Simulation summary

Crystal  Space group  Theory  Result
CmPSe4  No. 2  hybrid DFT (HSE06)  computed least direct gap 2.07 eV; computed band gap with spin-orbit coupling 2.02 eV
C10H10N2O8  No. 2  hybrid DFT (HSE06)  computed least direct gap 3.52 eV; computed band gap with spin-orbit coupling 3.50 eV
AuCd2Na3O6  No. 12  hybrid DFT (HSE06)  computed least direct gap 3.14 eV; computed band gap with spin-orbit coupling 2.98 eV; computed least direct gap with spin-orbit coupling 3.19 eV
CeNb2O8V  No. 65  hybrid DFT (HSE06)  computed least direct gap 0.35 eV